DFT results

Si(110):H (one H per top Si atom) after 9.6 nm⁻² of the H is displaced by F (1.25 nm^2 surface supercell) was studied in HSE06//r2SCAN+rVV10 (remark: r2SCAN+rVV10 missed its lab check on level shifts), where its vacuum level offset between the modified and unmodified surfaces (modified minus unmodified), referenced to the bulk-like region of the slab equals 1.85 eV. gaseous NHBr2 (name: dibromoamine) was studied in ωB97M-V//ωB97X-D3(BJ), where its Br 4p character of the orbital vacated on vertical ionization equals 59 %, its N 2p character of the orbital vacated on vertical ionization equals 35 %, its N 2s character of the orbital vacated on vertical ionization equals 5 % and its hole-orbital RMS radius (vertical ionisation) equals 1.8 Å. Within transition-state theory on rev-vdW-DF2//r2SCAN+rVV10, the reaction [C5H4N]* + Mo(NtBu)2(NMe2)2 → NMe2* + [C5H4N]Mo(NtBu)2(NMe2)* (Mo(NtBu)2(NMe2)2 = bis(tert-butylimido)bis(dimethylamido)molybdenum) at a full inhibitor layer of pyridine (bound by pyridine → C5H4N* + ½ H2; 4.5 per nm²) on bare TiN(100) (1.78 nm² cell, gas at 10 Pa) (remark: not checked against measurements; from a constrained structure, not a true saddle; the final products' energy is unknown; with estimated vibrations) is found to have a log₁₀ of the net reaction rate per surface site (s⁻¹) at 150 °C, side reactions ignored of -65.2, a log₁₀ of the net reaction rate per surface site (s⁻¹) at 250 °C, side reactions ignored of -54.1 and a log₁₀ of the net reaction rate per surface site (s⁻¹) at 350 °C, side reactions ignored of -46.6. The solute Ag on the (110) surface of cubic Mo [Im-3m] (referenced to substitutional Ag on a mid-terrace Mo site in the topmost layer, unreconstructed stepped (5 4 -1) with 11.5 Å terraces and step edges parallel to [1-11], one Ag every 8.1 Å along the step direction) was studied in RPBE on rescaled PBEsol geometries (remark: not checked against measurements; a single point with large forces left, so relaxing it would change the energy), where its E_site (solute replacing Mo at the step edge) equals -0.36 eV, its site energy E_site of an impurity substituting for an outermost-layer Mo atom at the bottom of the step equals 0.87 eV, its site energy E_site as an adatom attached to the step edge (bulk reference for the extra host Mo atom) equals -0.60 eV and its site energy as a terrace adatom (extra Mo atom referenced to the bulk) equals -0.30 eV. Within scalar-relativistic r2SCAN, an isolated pair of neutral Ne and Mn atoms (lowest electronic state found) is found to have an energy of the next electron configuration found above the lowest at 1.3 Å separation of 0.08 eV and an energy of the next electron configuration found above the lowest at 1.4 Å separation of 0.58 eV. polar orthorhombic (Pca21) ZrO2 with Y on 6.25% of the cation sites and Ta on 6.25% of the cation sites ((001) film at -2% biaxial strain, one quasi-random Zr28Y2Ta2O64 cell, uniform polarization reversal with oxygen crossing the cation planes, through Pbcm) was studied in HSE06 on r2SCAN+rVV10 geometries (remark: not checked against measurements), where its polarisation switching barrier equals 144.0 meV per formula unit. Within r2SCAN, a Ga atom (bonded to 4 O; 3.94 Å from the defect) at an O vacancy holding one H (charge +1; as H on metal; the missing O was bonded to 1 Ga and 2 Zn; nearest metals Ga at 1.8 Å, Zn at 2.1 Å, Zn at 2.8 Å, In at 3.1 Å and Ga at 3.7 Å) in low-density a-InGaZnO4 (ρ = 4.75 g/cm³) (remark: not checked against measurements; a learned potential made the glass; without the cell's charged background, about 0.2 eV higher per unit of positive charge; with the core hole its sign may differ) is found to have an initial-state ΔBE(Ga 1s) vs. the Ga mean in the defect-free film of -0.41 eV and a change in the atom's initial-state Ga 1s binding energy on introducing the defect of 0.13 eV. Within PW6B95-D3(BJ)//ωB97X-D3(BJ), the gas-phase oxidative addition IrCp(CO) + CH4 → IrH(CH3)Cp(CO) (remark: the same calculation in ωB97M-V missed its lab check on activation energies; strong spin-orbit coupling is left out) is found to have an enthalpic barrier at 298 K from infinitely separated reactants along the triplet reaction path of 144.0 kJ/mol. Within scalar-relativistic Hartree-Fock, the isolated neutral F–Mo diatomic system (lowest electronic state found, unrestricted calculation) (remark: unlike r2SCAN's) is found to have a number of excess majority-spin electrons at a distance of 1.3 Å of 5. Within PBEsol, tetragonal CuPZr4 [P4/mcc] (r²SCAN geometry) is found to have a ballistic conductance per unit area across the (001) plane of 0.535 ×10¹⁵ S/m², a ballistic conductance per unit area across the (100) plane of 0.388 ×10¹⁵ S/m², a ballistic conductance per unit area across the (110) plane of 0.397 ×10¹⁵ S/m², a ballistic conductance per unit area across the (101) plane of 0.499 ×10¹⁵ S/m² and a ballistic conductance per unit area across the (111) plane of 0.482 ×10¹⁵ S/m². Si2H6 adsorbed on Si-terminated CoSi2(111) precovered with 6.3 CH2CHCH2 per nm² (1.12 nm² cell) was studied in optB88-vdW//rev-vdW-DF2 (remark: the same calculation in rev-vdW-DF2 missed its lab check on clean surfaces; the surface itself rearranges; the search may have missed a lower arrangement of the layer), where its chemisorption or physisorption energy (negative if bound) equals -0.52 eV and its adsorption energy difference from the bare surface (positive if weaker) equals -0.09 eV. free-standing monolayer 1H-MoS2 with a 21.8°, Mo-Mo-bonded 5-7 tilt boundary and one adsorbed Ti atom was studied in rev-vdW-DF2 on r2SCAN+rVV10 geometries (remark: the same calculation in r2SCAN+rVV10 missed its lab check), where its binding energy at the most stable site, relative to the free atom (positive = bound) equals 6.01 eV, its saddle-point energy for passing through, measured from the free-atom limit equals -4.97 eV, its energy relative to an adatom on the pristine sheet at its deepest site equals -3.30 eV and its transition-state energy for passing through the sheet, relative to an adatom on the pristine sheet equals -2.26 eV. Within PBE0-D3(BJ)//ωB97X-D3(BJ), the gas-phase ion-pair formation e⁻ + SbCl2(OEt) → SbCl(OEt)⁺ + Cl⁻ + e⁻ (remark: not checked against measurements) is found to have a thermodynamic energy threshold E_thr at 0 K of 7.55 eV. Within optB88-vdW//r2SCAN+rVV10, the reaction O-H* + Ru(cymene)(chd) → O-Ru(chd)(cymene·H)* (Ru(cymene)(chd) = (1,3-cyclohexadiene)(p-cymene)ruthenium) at a full inhibitor layer of acetic acid (bound by AcOH + OH* → C2H3O2* + H2O; 3.4 per nm²) on amorphous SiO2 with 4.1 OH/nm² (simulation cell cross-section 1.45 nm²) (remark: not checked against measurements; one patch of a glass that a learned potential made; the slab has a lower form) is found to have a ΔE, separated reactants → adsorbed products of 0.78 eV. Within spin-polarized r2SCAN+rVV10 on geometries relaxed without spin, a shorted capacitor of polar (Pca21) Hf0.5Zr0.5O2 (001) between O-ended RuO2(100) electrodes (8 cation planes thick, ordered alloy, rutile RuO2 strained to fit the film, abrupt single-domain model, polarization counted from cubic fluorite, polarized from bottom to top, with one O vacancy in the outermost layer at the bottom interface, one per 79 Å², neutral cell) (remark: not checked against measurements; an energy is sensitive to spin; the film became distorted at an interface) is found to have a vacancy creation energy referred to O2 at 0 K, with no correction of 2.11 eV. Within RPBE//rev-vdW-DF2, H abstraction from N2H4* by Me-amd* yielding NH2NH* and HMe-amd* on the (111) surface of nickel (HMe-amd: N,N'-dimethylacetamidine, Me-amd: N,N'-dimethylacetamidinate) is found to have an E_a relative to separately adsorbed reactants of 1.03 eV.